| compound | case | functional | remark | quadrupole coupling C_Q of ¹¹⁵In [MHz] |
|---|---|---|---|---|
| low-density a-InGaZnO4 model with ρ = 5.24 g·cm⁻³ | In atom (bonded to 5 O; 3.32 Å from the defect) at an O vacancy (charge 0; the missing O was bonded to 2 Ga and 1 Zn; nearest metals Ga at 1.4 Å, Ga at 1.6 Å, Zn at 2.2 Å, Ga at 3.3 Å and In at 3.3 Å) | HSE06 on r2SCAN geometries | such values missed their lab check, which had only other elements; a learned potential made the glass | 269 |